Simulation summary

Crystal  Case  Functional  Remark  Adsorption energy E<sub>ads</sub> (negative = exothermic) [eV]
GeI<sub>4</sub> adsorbed on α-cristobalite SiO<sub>2</sub>(101) with 4.9 × 10¹⁴ single silanols per cm²  coverage 0.61 per nm², intact  ωB97M-V//r2SCAN+rVV10  the same calculation in r2SCAN+rVV10 missed its lab check  -0.72